{"formula": "RuP2 (ruthenium diphosphide)", "sg": "Fm-3m", "xc": "r²SCAN", "D_calc [g/cm3]": 6.04, "energy relative to competing phases [meV/atom]": 489, "cohesive energy of the solid [eV/atom]": 4.56, "density of states at the Fermi level [per eV per atom]": 0.43, "measured": "RuP2 (Pnnm): density 6.261 g/cm³ (x-ray)"}
{"formula": "Hf2 O1", "sg": "P-3m1", "xc": "r²SCAN", "D_calc [g/cm3]": 13.57, "energy relative to competing phases [meV/atom]": 78, "density of states at the Fermi level [per eV per atom]": 0.22}
{"formula": "N1 P1 Th1 Zn1", "sg": "R-3m", "xc": "GGA-PBEsol", "D_calc [g/cm3]": 8.04}
{"formula": "Al18 Mg3 V2", "sg": "Fd-3m", "xc": "r²SCAN", "D_calc [g/cm3]": 2.89, "energy relative to competing phases [meV/atom]": -33, "cohesive energy of the solid [eV/atom]": 3.60, "density of states at the Fermi level [per eV per atom]": 0.40}
{"formula": "LuGeF7", "sg": "P21", "xc": "r²SCAN", "D_calc [g/cm3]": 5.52, "energy relative to competing phases [meV/atom]": 13, "cohesive energy of the solid [eV/atom]": 4.99}
{"formula": "K1 P1 Sr1", "sg": "P-62m", "xc": "r²SCAN", "D_calc [g/cm3]": 2.78, "energy relative to competing phases [meV/atom]": 99, "cohesive energy of the solid [eV/atom]": 2.83}
{"formula": "Bi1 Mg2 O6 V1", "sg": "Cmcm", "xc": "r²SCAN", "D_calc [g/cm3]": 5.07, "energy relative to competing phases [meV/atom]": 6, "cohesive energy of the solid [eV/atom]": 5.22, "measured": "density 5.093 g/cm³ (single crystal, calculated from X-ray cell, single-crystal X-ray diffraction)"}
{"formula": "Be2 Ca3 Na1 S2 Si2", "sg": "R-3m", "xc": "r²SCAN", "D_calc [g/cm3]": 2.25, "energy relative to competing phases [meV/atom]": 126, "cohesive energy of the solid [eV/atom]": 4.03, "density of states at the Fermi level [per eV per atom]": 0.36}
{"formula": "Hf1 Ir2 Mg1", "sg": "Fm-3m", "xc": "r²SCAN", "D_calc [g/cm3]": 15.25, "energy relative to competing phases [meV/atom]": -87, "cohesive energy of the solid [eV/atom]": 6.49, "density of states at the Fermi level [per eV per atom]": 0.05}
{"formula": "Bi2S3 (bismuth sulfide)", "sg": "R-3m", "xc": "r2SCAN+D4", "D_calc [g/cm3]": 6.47, "energy relative to competing phases [meV/atom]": 32, "measured": "Bi2S3 (bismuthinite, Pnma): density 6.78 g/cm³ (natural mineral)"}
{"formula": "tellurantimony (antimony telluride)", "xc": "optB86b-vdW", "D_calc [g/cm3]": 6.38, "energy relative to competing phases [meV/atom]": -30, "measured": "density 6.29 g/cm³ (solid at its melting point)"}
{"formula": "CuAu-type NaBi", "xc": "vdW-DF-cx", "D_calc [g/cm3]": 6.83, "energy relative to competing phases [meV/atom]": -45, "density of states at the Fermi level [per eV per atom]": 0.36, "measured": "density 6.65 g/cm³ (X-ray)"}
{"formula": "Hf1 Ni1 Se2", "sg": "P3m1", "xc": "r²SCAN", "D_calc [g/cm3]": 8.50, "energy relative to competing phases [meV/atom]": 147, "cohesive energy of the solid [eV/atom]": 5.04}
{"formula": "Li5Bi6", "sg": "Immm", "xc": "r2SCAN+rVV10", "D_calc [g/cm3]": 7.84, "energy relative to competing phases [meV/atom]": 37, "cohesive energy of the solid [eV/atom]": 2.47, "density of states at the Fermi level [per eV per atom]": 0.37}
{"formula": "SnO2 (tin dioxide)", "sg": "C2/m", "xc": "r2SCAN+rVV10", "D_calc [g/cm3]": 6.61, "energy relative to competing phases [meV/atom]": 75, "cohesive energy of the solid [eV/atom]": 4.93, "measured": "SnO2 (P42/mnm): cohesive energy 1381.1 kJ/mol, or 4.7714 eV per atom (atomisation enthalpy at 298 K); SnO2 (cassiterite, P42/mnm): density 6.99 g/cm³ (gem-quality mineral)"}
{"formula": "defect chalcopyrite CdIn2Te4", "sg": "I-4", "xc": "r²SCAN", "D_calc [g/cm3]": 5.56, "energy relative to competing phases [meV/atom]": -18, "cohesive energy of the solid [eV/atom]": 2.65, "measured": "density 5.9 g/cm³ (defect chalcopyrite)"}